DFT results

We ran r2SCAN+rVV10 shifted to the HSE06 gap on PmCl₃ (P6₃/mmc, hexagonal) and found that its ordinary refractive index at 589 nm is 1.71 and its RI at 589 nm (along c) is 1.86. When RbTl2TaF8 (P2/m) is calculated with r2SCAN shifted to the HSE06 gap, the refractive index n at 37° from [100] (λ = 589 nm) is 1.59, the refractive index at 42° from [001] at a wavelength of 589 nm is 1.62 and the index of refraction along b at a wavelength of 589 nm is 1.64. We ran r2SCAN shifted to the HSE06 gap on NbGdO₄ (P2/c, monoclinic) and found that its refractive index at 11° from [001] at a wavelength of 589 nm is 2.11, its index of refraction along b at a wavelength of 589 nm is 2.14 and its refractive index n at 17° from [100] (λ = 589 nm) is 2.26. We ran r2SCAN+U shifted to the HSE06 gap on CoBaTe₂O₈ (C2/m, monoclinic) and found that its refractive index n at 41° from [100] (λ = 589 nm) is 1.91, its refractive index at 589 nm for light polarized at 3° to b is 1.91 and its refractive index at 47° from [001] at a wavelength of 589 nm is 1.99.